First-principles data

r²SCAN gives hexagonal Sn$_2$Ga$_3$CoSc$_3$ [P-62m, #189] a V$_{zz}$(Sc) of -0.74 ×10²¹ V/m², a scandium electric field gradient (EFG) asymmetry parameter of 0.42, a magnitude of e²qQ/h at the Sc site of 3.93 MHz, a highest Sc NQR frequency of 0.826 MHz, a V$_{zz}$(Co) of 4.35 ×10²¹ V/m² and a cobalt electric field gradient (EFG) asymmetry parameter of 0.00. r2SCAN+U gives monoclinic FeBi$_3$O$_7$ [P2$_1$, #4] a V$_{zz}$(Fe) of -5.04 ×10²¹ V/m² and an iron electric field gradient (EFG) asymmetry parameter of 0.95. r²SCAN gives rhombohedral Sc$_2$TeSe [R-3m, #166] a V$_{zz}$(Se) of -2.60 ×10²¹ V/m² and a selenium electric field gradient (EFG) asymmetry parameter of 0.00. r²SCAN predicts that trigonal FrAsTeO$_6$ [P312, #149] has a V$_{zz}$(Te) of 3.98 ×10²¹ V/m², a tellurium electric field gradient (EFG) asymmetry parameter of 0.00, a V$_{zz}$(O) of 11.8 ×10²¹ V/m², an oxygen electric field gradient (EFG) asymmetry parameter of 0.96, a magnitude of e²qQ/h at the O site of 7.29 MHz and a highest O NQR frequency of 1.94 MHz. r²SCAN predicts that tetragonal Ga$_4$Ti$_2$Y [I4/mmm, #139] has a V$_{zz}$(Ga) of -6.46 ×10²¹ V/m², a gallium electric field gradient (EFG) asymmetry parameter of 0.39, a magnitude of e²qQ/h at the Ga site of 26.7 MHz and a highest Ga NQR frequency of 13.7 MHz. r2SCAN+rVV10 gives monoclinic C$_{12}$H$_{14}$CdI$_2$N$_2$ [C2/c, #15] a V$_{zz}$(N) of -5.42 ×10²¹ V/m², a nitrogen electric field gradient (EFG) asymmetry parameter of 0.38, a magnitude of e²qQ/h at the N site of 2.68 MHz, a highest N NQR frequency of 2.27 MHz, a V$_{zz}$(Cd) of -7.56 ×10²¹ V/m² and a cadmium electric field gradient (EFG) asymmetry parameter of 0.05. r²SCAN predicts that tetragonal Fe$_5$B$_2$As [I4/mcm, #140] has a V$_{zz}$(B) of -0.16 ×10²¹ V/m², a boron electric field gradient (EFG) asymmetry parameter of 0.40, a magnitude of e²qQ/h at the B site of 0.160 MHz, a highest B NQR frequency of 0.082 MHz, a V$_{zz}$(As) of 7.92 ×10²¹ V/m² and an arsenic electric field gradient (EFG) asymmetry parameter of 0.00. r²SCAN predicts that monazite-type praseodymium orthovanadate has a V$_{zz}$(V) of -4.25 ×10²¹ V/m², a vanadium electric field gradient (EFG) asymmetry parameter of 0.74, a magnitude of e²qQ/h at the V site of 5.35 MHz and a highest V NQR frequency of 1.08 MHz. r²SCAN gives BaMnFeAs2 [I-4m2] a V$_{zz}$(Ba) of -4.83 ×10²¹ V/m², a barium electric field gradient (EFG) asymmetry parameter of 0.56, a magnitude of e²qQ/h at the Ba site of 27.6 MHz, a highest Ba NQR frequency of 14.5 MHz, a V$_{zz}$(Mn) of 3.49 ×10²¹ V/m² and a manganese electric field gradient (EFG) asymmetry parameter of 0.02. r2SCAN+rVV10 gives tetragonal CdLiAsS$_4$ [I-4, #82] a V$_{zz}$(As) of 0.62 ×10²¹ V/m², an arsenic electric field gradient (EFG) asymmetry parameter of 0.00, a magnitude of e²qQ/h at the As site of 4.64 MHz, a highest As NQR frequency of 2.32 MHz, a V$_{zz}$(S) of 20.8 ×10²¹ V/m² and a sulfur electric field gradient (EFG) asymmetry parameter of 0.41. r²SCAN gives tetragonal Fe$_4$HfP$_2$ [P4$_2$/mnm, #136] a V$_{zz}$(Hf) of 2.24 ×10²¹ V/m², a hafnium electric field gradient (EFG) asymmetry parameter of 0.67, a magnitude of e²qQ/h at the Hf site of 183 MHz, a highest Hf NQR frequency of 37.3 MHz, a V$_{zz}$(Fe) of -2.35 ×10²¹ V/m² and an iron electric field gradient (EFG) asymmetry parameter of 0.28. r²SCAN gives orthorhombic Pt$_2$RhNi$_2$W [Pmc2$_1$, #26] a V$_{zz}$(W) of 9.61 ×10²¹ V/m², a tungsten electric field gradient (EFG) asymmetry parameter of 0.39, a V$_{zz}$(Rh) of -4.06 ×10²¹ V/m² and a rhodium electric field gradient (EFG) asymmetry parameter of 0.48. r2SCAN+rVV10 gives orthorhombic BiSeBr (bismuth selenobromide) [Pnma, #62] a V$_{zz}$(Bi) of -32.7 ×10²¹ V/m², a bismuth electric field gradient (EFG) asymmetry parameter of 0.21, a magnitude of e²qQ/h at the Bi site of 333 MHz, a highest Bi NQR frequency of 55.4 MHz, a V$_{zz}$(Se) of 8.64 ×10²¹ V/m² and a selenium electric field gradient (EFG) asymmetry parameter of 0.84. r²SCAN predicts that tetragonal Ta$_3$Pb$_2$RbO$_{10}$ [P4/mmm, #123] has a V$_{zz}$(Rb) of 2.03 ×10²¹ V/m², a rubidium electric field gradient (EFG) asymmetry parameter of 0.00, a magnitude of e²qQ/h at the Rb site of 6.56 MHz, a highest Rb NQR frequency of 3.28 MHz, a V$_{zz}$(Pb) of 4.44 ×10²¹ V/m² and a lead electric field gradient (EFG) asymmetry parameter of 0.00. r2SCAN+rVV10 gives TlAgUS3 [Cmcm] a V$_{zz}$(Tl) of -4.90 ×10²¹ V/m², a thallium electric field gradient (EFG) asymmetry parameter of 0.45, a V$_{zz}$(Ag) of -7.34 ×10²¹ V/m² and a silver electric field gradient (EFG) asymmetry parameter of 0.01. r²SCAN predicts that monoclinic Ag$_7$Te$_3$S [Cm, #8] has a V$_{zz}$(S) of -6.65 ×10²¹ V/m², a sulfur electric field gradient (EFG) asymmetry parameter of 0.42, a magnitude of e²qQ/h at the S site of 11.2 MHz and a highest S NQR frequency of 5.74 MHz. r2SCAN+rVV10 predicts that monoclinic Sn$_6$AsTe$_3$Se$_2$ [C2/m, #12] has a V$_{zz}$(As) of -2.14 ×10²¹ V/m², an arsenic electric field gradient (EFG) asymmetry parameter of 0.12, a magnitude of e²qQ/h at the As site of 16.1 MHz, a highest As NQR frequency of 8.06 MHz, a V$_{zz}$(Se) of -3.61 ×10²¹ V/m² and a selenium electric field gradient (EFG) asymmetry parameter of 0.22. r²SCAN predicts that Zr2TaIn [P4/mmm] has a V$_{zz}$(Zr) of 1.87 ×10²¹ V/m², a zirconium electric field gradient (EFG) asymmetry parameter of 0.00, a magnitude of e²qQ/h at the Zr site of 7.97 MHz, a highest Zr NQR frequency of 2.39 MHz, a V$_{zz}$(Ta) of 24.9 ×10²¹ V/m² and a tantalum electric field gradient (EFG) asymmetry parameter of 0.00. r2SCAN+rVV10 gives monoclinic NpAcBa$_2$S$_6$ [P2$_1$/c, #14] a V$_{zz}$(Ba) of -5.80 ×10²¹ V/m², a barium electric field gradient (EFG) asymmetry parameter of 0.49, a magnitude of e²qQ/h at the Ba site of 33.1 MHz, a highest Ba NQR frequency of 17.2 MHz, a V$_{zz}$(Ac) of -4.88 ×10²¹ V/m² and an actinium electric field gradient (EFG) asymmetry parameter of 0.89. r²SCAN predicts that monoclinic Pd$_2$La$_2$Ge [C2/c, #15] has a V$_{zz}$(La) of 8.03 ×10²¹ V/m², a lanthanum electric field gradient (EFG) asymmetry parameter of 0.67, a magnitude of e²qQ/h at the La site of 40.0 MHz, a highest La NQR frequency of 8.17 MHz, a V$_{zz}$(Pd) of 22.2 ×10²¹ V/m² and a palladium electric field gradient (EFG) asymmetry parameter of 0.11. r²SCAN gives monoclinic GaSc$_2$Ge [P2$_1$/m, #11] a V$_{zz}$(Ga) of -5.88 ×10²¹ V/m², a gallium electric field gradient (EFG) asymmetry parameter of 0.71, a magnitude of e²qQ/h at the Ga site of 24.3 MHz, a highest Ga NQR frequency of 13.1 MHz, a V$_{zz}$(Ge) of -4.11 ×10²¹ V/m² and a germanium electric field gradient (EFG) asymmetry parameter of 0.14. r2SCAN+U gives monoclinic NiCuPbF$_6$ [C2/c, #15] a V$_{zz}$(Pb) of 9.28 ×10²¹ V/m², a lead electric field gradient (EFG) asymmetry parameter of 0.99, a V$_{zz}$(Cu) of 29.9 ×10²¹ V/m², a copper electric field gradient (EFG) asymmetry parameter of 0.02, a magnitude of e²qQ/h at the Cu site of 159 MHz and a highest Cu NQR frequency of 79.5 MHz. r²SCAN gives rhombohedral LiBiB$_2$O$_6$ [R-3, #148] a V$_{zz}$(Li) of -0.059 ×10²¹ V/m², a lithium electric field gradient (EFG) asymmetry parameter of 0.00, a magnitude of e²qQ/h at the Li site of 0.057 MHz, a highest Li NQR frequency of 0.029 MHz, a V$_{zz}$(Bi) of -2.16 ×10²¹ V/m² and a bismuth electric field gradient (EFG) asymmetry parameter of 0.00. r2SCAN+rVV10 predicts that rhombohedral NbS$_2$ (niobium disulfide) [R-3m, #166] has a V$_{zz}$(Nb) of -6.86 ×10²¹ V/m², a niobium electric field gradient (EFG) asymmetry parameter of 0.00, a magnitude of e²qQ/h at the Nb site of 53.1 MHz, a highest Nb NQR frequency of 8.85 MHz, a V$_{zz}$(S) of -1.57 ×10²¹ V/m² and a sulfur electric field gradient (EFG) asymmetry parameter of 0.00. r2SCAN+rVV10 gives orthorhombic HfCuRbTe$_2$Se [Cmcm, #63] a V$_{zz}$(Rb) of 3.13 ×10²¹ V/m², a rubidium electric field gradient (EFG) asymmetry parameter of 0.06, a magnitude of e²qQ/h at the Rb site of 10.1 MHz, a highest Rb NQR frequency of 5.05 MHz, a V$_{zz}$(Cu) of 1.95 ×10²¹ V/m² and a copper electric field gradient (EFG) asymmetry parameter of 0.55. r²SCAN gives tetragonal NbRh$_2$Si [P4/mmm, #123] a V$_{zz}$(Si) of -1.67 ×10²¹ V/m² and a silicon electric field gradient (EFG) asymmetry parameter of 0.00. r²SCAN gives Tl2HfF6 [P-3m1] a V$_{zz}$(F) of 3.13 ×10²¹ V/m² and a fluorine electric field gradient (EFG) asymmetry parameter of 0.49. r²SCAN predicts that orthorhombic IrRh$_2$O$_6$ [Pnnm, #58] has a V$_{zz}$(Rh) of 5.36 ×10²¹ V/m² and a rhodium electric field gradient (EFG) asymmetry parameter of 0.87. r²SCAN predicts that monoclinic Ga$_2$Ni$_4$YCa$_2$ [C2/m, #12] has a V$_{zz}$(Ca) of -2.27 ×10²¹ V/m², a calcium electric field gradient (EFG) asymmetry parameter of 0.71, a magnitude of e²qQ/h at the Ca site of 2.24 MHz, a highest Ca NQR frequency of 0.455 MHz, a V$_{zz}$(Y) of -9.66 ×10²¹ V/m² and an yttrium electric field gradient (EFG) asymmetry parameter of 0.38. r²SCAN gives orthorhombic Ag$_2$SbS$_3$ [Immm, #71] a V$_{zz}$(Ag) of -0.97 ×10²¹ V/m², a silver electric field gradient (EFG) asymmetry parameter of 0.02, a V$_{zz}$(Sb) of -0.95 ×10²¹ V/m², an antimony electric field gradient (EFG) asymmetry parameter of 0.75, a magnitude of e²qQ/h at the Sb site of 12.5 MHz and a highest Sb NQR frequency of 3.45 MHz. r²SCAN predicts that monoclinic Ag$_3$CsS$_2$ [C2/m, #12] has a V$_{zz}$(Cs) of -6.31 ×10²¹ V/m², a cesium electric field gradient (EFG) asymmetry parameter of 0.09, a magnitude of e²qQ/h at the Cs site of 0.523 MHz and a highest Cs NQR frequency of 0.112 MHz. r2SCAN+U+rVV10 predicts that monoclinic HgCuTlCl$_5$ [C2/c, #15] has a V$_{zz}$(Tl) of 6.78 ×10²¹ V/m², a thallium electric field gradient (EFG) asymmetry parameter of 0.25, a V$_{zz}$(Cu) of -17.2 ×10²¹ V/m², a copper electric field gradient (EFG) asymmetry parameter of 0.01, a magnitude of e²qQ/h at the Cu site of 91.5 MHz and a highest Cu NQR frequency of 45.7 MHz.